K2UTaO6 (potassium uranium tantalum oxide) (Fm-3m) by r2SCAN+U → occupation n_5d per Ta atom 2.3, tantalum 5d band centre (filled states only, valence band top at zero) -4.21 eV, occupation n_2p per O atom 4.8, oxygen 2p band centre (filled states only, valence band top at zero) -2.78 eV
BaRuSb2 (barium ruthenium antimonide) (Cmcm) by r2SCAN+rVV10 → occupation n_5p per Sb atom 3.7, mean energy of the filled antimony 5p states measured from the Fermi level -2.91 eV